With r2SCAN+rVV10//rev-vdW-DF2, we obtain for the reaction AlCl3* + NiCl2* → AlCl4* + NiCl* on the Al-terminated NiAl(100) surface (remark: this method puts whole depositions too far uphill) a reaction energy (each species adsorbed separately) of 0.36 eV.

Calculations on the ligand transfer F* + CH3COOH → CH3COO* + HF, which hands CH3COO to a top Hf atom (originally bonded to 5 F and 3 O) on fluorinated monoclinic HfO2(-111), with 18.3 F per nm² (1.31 nm² cell) with r2SCAN+rVV10 (remark: not checked against measurements; other bonds change too; the starting site has a lower form; the surface is metastable, as it has a lower form) yield a reaction energy (from the separated reactants to the adsorbed products, before desorption) of -0.67 eV.

With rev-vdW-DF2//r2SCAN+rVV10, we obtain for the etch step (*Ge)GeBr3 → *GeBr + GeBr2(g) (GeBr2 leaving; once the site has reacted with 2 Br2) on bromine-passivated Ge(100)-2×1 surface with one bromine atom on each dimer atom (simulation box with 1.28 nm² in-plane area) (remark: not checked against measurements; includes the strain of a crowded layer; may include the relief of strain in an etched pit; other bonds change too) a reaction energy (to the adsorbed products, before desorption) of -0.86 eV.

Calculations on the reaction Al(acac)I* → AlI* + acac* on Al-terminated Ni2Al3(10-11) (acac: acetylacetonate) with r2SCAN+rVV10//rev-vdW-DF2 (remark: this method puts whole depositions too far uphill) yield a reaction energy (each species adsorbed separately) of 0.23 eV.

Calculations on the dissociation of adsorbed N2O into adsorbed NO and N on N(CH3)2-precovered Mo(110) (4.5 N(CH3)2 per nm²) (slab area 1.12 × 10⁻¹⁴ cm² per cell) with optB88-vdW//rev-vdW-DF2 (remark: not checked against measurements; an adsorbed state may be short-lived; it may split as it lands; the layer rearranges into a higher form than its reference, and a lower one may exist) yield a reaction energy (each species adsorbed separately) of -2.39 eV.

Calculations on the ligand transfer F* + Sn(acac)2 → acac* + SnF(acac), which hands acac to the added Zr atom (originally bonded to 6 F) on β-phase ZrF4(100) with a single added ZrF4 unit (periodic surface cell, 1.54 nm² in area) with HSE06-D3(BJ)//r2SCAN+rVV10 (remark: not checked against measurements) yield a reaction energy (from the separated reactants to the separated products, in the surface's lowest form found) of -1.13 eV.

Calculations on the reaction H* + H* → H2(g) (recombinative desorption) at two top atoms that face each other across a trough (Ga-H and P-H) on otherwise pristine GaP(110) surface (simulation box cross-sectional area: 1.25 nm2) with r2SCAN+rVV10 (remark: not checked against measurements) yield a reaction energy (to the separated products) of 0.11 eV.

Calculations on the splitting of SiI3CH2CHCH2* into CH2CHCH2* and SiI3* on the (010) face of NiSi terminated by nickel and silicon (b the shortest axis, c the longest) with RPBE//rev-vdW-DF2 (remark: not checked against measurements; an adsorbate has partly split) yield a reaction energy (each species adsorbed separately) of -0.43 eV.

Calculations on the reaction Mo((CH3)3CN)2* → Mo(CH3C(CH2)(CH3)N)((CH3)3CN)* + H* on Mo/Si-terminated tetragonal MoSi2(110) with r2SCAN+rVV10//rev-vdW-DF2 (remark: this method puts whole depositions too far uphill) yield a reaction energy (each species adsorbed separately) of 0.41 eV.

Calculations on the elementary step SiF* + H* → HF* + Si* on CoSi2(110) with mixed Co/Si termination with rev-vdW-DF2 (remark: not checked against measurements) yield a reaction energy (each species adsorbed separately) of 1.81 eV.

Calculations on the reaction Ge-Se + HCl → Ge-Cl + H-Se of one molecule with one Ge-Se bond in GeSe2 in the amorphous state (mean from a sample of 3 typical bonds) with PBE0-D3(BJ) on r2SCAN+rVV10 geometries (remark: the same calculation in r2SCAN+rVV10 missed its lab check on reaction energies; a learned potential made the glass) yield a reaction energy (from the free gas and the empty glass, negative if favourable) of 0.29 eV.

Calculations on the etch step (*Ge)2(*GeCl)SiCl + H(g) → (*Ge)2SiHCl + *GeCl• (H• breaking the Si-Ge dimer bond, from the Si side) on Cl-terminated Si0.5Ge0.5(100)-(2×1) with one Cl per dimer atom (r(Si–Cl) 2.04 Å, r(Si–Ge) 2.38, 2.39 and 2.46 Å in the initial state, scission of the 2.46 Å bond, 1.22 nm² cell) with HSE06-D3(BJ)//r2SCAN+rVV10 (remark: not checked against measurements; one random arrangement of the alloy) yield a reaction energy (from the separated reactants to the product) of -1.41 eV.

With optB88-vdW//rev-vdW-DF2, we obtain for SiC* → C* + Si* on Al/Co-terminated CoAl(110) (remark: not checked against measurements) a reaction energy (each species adsorbed separately) of -0.73 eV.

With r2SCAN+rVV10//rev-vdW-DF2, we obtain for the reaction Al(N(CH3)2)Cl* → AlCl* + N(CH3)2* on Al-terminated D023-ZrAl3(110) (remark: this method puts whole depositions too far uphill) a reaction energy (each species adsorbed separately) of 0.11 eV.

With RPBE//rev-vdW-DF2, we obtain for RuF3(ads) → RuF2(ads) + F(ads) on RuAl(110) with mixed Al/Ru termination (remark: this method puts whole depositions too far uphill) a reaction energy (each species adsorbed separately) of -0.05 eV.

Calculations on (CH3)3CNH2(ads) → (CH3)3CNH(ads) + H(ads) on HfN(100) with mixed Hf/N termination with optB88-vdW//rev-vdW-DF2 (remark: not checked against measurements) yield a reaction energy (each species adsorbed separately) of -0.58 eV.

With rev-vdW-DF2//r2SCAN+rVV10, we obtain for the reaction O-SiH2(NHtBu)* + OH → O-SiH(NHtBu)(OH)* + H (ligand's substitution by a radical; following O-H* + SiH2(NHtBu)2 → O-SiH2(NHtBu)* + tBuNH2; the grafted Si is bonded to one O of the surface) on SiO2(101) surface (α-cristobalite) bearing 4.9 OH/nm² as single silanols (slab model with a 1.63 nm² lateral cell) (remark: not checked against measurements; other bonds change too) a reaction energy (from the separated reactants to the separated products) of -0.27 eV.

With RPBE//rev-vdW-DF2, we obtain for the reaction H2* + Cl* → HCl* + H* on Si/Ti-terminated Ti5Si3(0001) (remark: not checked against measurements; the program warned about an electronic state) a reaction energy (each species adsorbed separately) of 1.17 eV.

With rev-vdW-DF2, we obtain for H2O_ads + O_ads → 2 OH_ads on the (100) surface of iridium (remark: not checked against measurements) a reaction energy (each species adsorbed separately) of -0.47 eV.

Calculations on the etch step *InCl2 + Cl2(g) → *InCl2-Cl + Cl (on 1 P), where Cl is shared with In (Cl2 splitting its Cl-Cl bond; once the site has reacted with 2 Cl2) on clean InP(110) (periodic surface cell, 1.47 nm² in area) with r2SCAN+rVV10 (remark: not checked against measurements; the reference surface relaxed to a lower form) yield a reaction energy (from the separated reactants to the product) of -2.75 eV.

Calculations on the dissociation of adsorbed Cp into adsorbed cyclo[CCHCHCHCH] and an adsorbed H atom on Cu(111) with RPBE//rev-vdW-DF2 (remark: not checked against measurements) yield a reaction energy (each species adsorbed separately) of 1.20 eV.

With RPBE//rev-vdW-DF2, we obtain for the reaction Sc(N(CH3)2)* → Sc* + N(CH3)2* on Sc/Si-terminated ScSi(010) (axes c < a < b) (remark: this method puts whole depositions too far uphill) a reaction energy (each species adsorbed separately) of 0.81 eV.

Calculations on the reaction cyclo[CCHCHCHCH]* → CHCHCHCHC* on Si-terminated HfSi(210) (axes b < c < a) with RPBE//rev-vdW-DF2 (remark: not checked against measurements) yield a reaction energy (each species adsorbed separately) of 0.52 eV.

Calculations on the reaction Si-O + HBr → Si-Br + H-O of one molecule with one Si-O bond in fluorine-doped silicate glass (SiOF) with 7 at% F (Si36F8O68 supercell) (mean from a sample of 3 typical bonds) with PBE0-D3(BJ) on r2SCAN+rVV10 geometries (remark: the same calculation in r2SCAN+rVV10 missed its lab check on reaction energies; the glass is a bond-switching model; at some sites the attacked bond doesn't fully break) yield a reaction energy (from the free gas and the empty glass, negative if favourable) of 1.15 eV.